Computed values

KLiAu₂O₄ in Pmmm by HSE06+D3 => theoretical bandgap 2.98 eV
PbTi₂SnO₆ in P4mm, (1 1 0)-oriented surface by r2SCAN+rVV10 => surface energy per unit area 0.99 J/m²